Computed values

Calculations on rock salt chromium(III) nitride with WC+SOC (remark: not the ground state) yield a magnetic moment of 1.18 μB per atom.